A substitutional C impurity at the Si site neighboring a Cu interstitial defect in α-quartz silica in P3$_{2}$21 (charge +2, spin 1/2, about C1 symmetry, nucleus: Cu with 3 O at 1.80 to 2.14 Å and 1 Si at 2.61 Å, part of the defect and with the most spin) was studied in HSE06 hybrid DFT, where its Voronoi spin population of the atom equals 0.746 electrons, its s contribution to the site's PAW-sphere spin magnetisation equals 0.039 electrons, its PAW-sphere p spin population of the atom equals 0.002 electrons and its d-orbital spin population in the atom's PAW sphere equals 0.686 electrons.

Within r2SCAN meta-GGA, an O atom (bonded to 2 Ga and 1 Zn; 3.44 Å from the defect) at interstitial H (charge -1; as a hydroxyl; nearest metals Zn at 2.4 Å, Zn at 2.4 Å, Ga at 2.5 Å, In at 2.9 Å and Ga at 2.9 Å) in underdense amorphous InGaZnO$_{4}$ of density 5.53 g/cm³ (remark: such values missed their lab check; a learned potential made the glass; metals trap two of the electrons, and in HSE06 such forms are almost never as stable as charge +1; includes a lasting rearrangement of the glass) is found to have an electric quadrupole coupling constant C_Q of the O-17 nucleus of 4.56 MHz and a quadrupole asymmetry parameter η of 0.22.

an unsupported (001) nanosheet comprising 6 cationic layers of antipolar Pbca-HfO$_{2}$ (indexed with a = 10.0 Å, b = 5.2 Å, c = 5.0 Å, clean slab biaxially strained by -1.5%) was studied in r2SCAN+rVV10 (remark: not checked against measurements), where its mean cation–anion bond length in cation layer 1 (numbered from the surface, average of the two faces) equals 2.069 Å, its mean cation–anion bond length in cation layer 2 (numbered from the surface, average of the two faces) equals 2.117 Å and its mean cation–anion bond length in cation layer 3 (numbered from the surface, average of the two faces) equals 2.119 Å.

Within r2SCAN+rVV10, the reaction GeH3(g) + H* → GeH4(g) (abstraction by a radical) at a surface Si atom on Si(001)-(2×1):H (simulation cell of area 2.36 nm²) is found to have a ZPE(TS) − ZPE(adsorbed reactants) of -0.06 eV, a ZPE(TS) − ZPE(separated reactants) of -0.03 eV, a ΔZPE_ads (pre-reaction state) of 0.03 eV and a zero-point vibrational energy (ZPVE) correction to the energy of reaction, from separated reactants to separated products of 0.05 eV.